Calculated properties

## RuLaBa₂O₆ in R3̄, rhombohedral
DFT-PBEsol results
remark: not the ground state
E_f: -2.46 eV per atom

## Pd₂YMg in Fm3̄m, cubic
LAK results
remark: doubtful: it includes the strain energy of another functional's geometry
E_f: -0.71 eV per atom

## BaCuZnAs2 in I-4m2
SevenNet-l3i5 (machine-learned potential) results
E_f: -0.58 eV per atom

## InAu₃ in P4/mmm, tetragonal
DFT (LDA) results
E_f: -0.08 eV per atom

## Ti3C in R-3c
DFT-r2SCAN results
E_f: -0.53 eV per atom

## SnIn₂CdN₄ in I4̄2m, tetragonal
DFT-r2SCAN results
E_f: 0.02 eV per atom

## InZnNb₄Hf₄ in Cmmm, orthorhombic
mBEEF results
remark: doubtful: it includes the strain energy of another functional's geometry
E_f: -0.12 eV per atom

## AuCuAl2Se4 in I-4
DFT-r2SCAN results
E_f: -0.66 eV per atom

## Mg6PtGa2 in P-62m
TPSS results
remark: doubtful: it includes the strain energy of another functional's geometry
E_f: -0.33 eV per atom

## AuAgBa₂Sb₂ in P6̄m2, hexagonal
DFT-PBEsol results
E_f: -0.86 eV per atom

## Cd3ZnSe2Te2 in R3m
DFT-PBEsol results
E_f: -0.47 eV per atom

## RbIn2BiI6 in R3
vdW-DF3-opt2 results
E_f: -0.91 eV per atom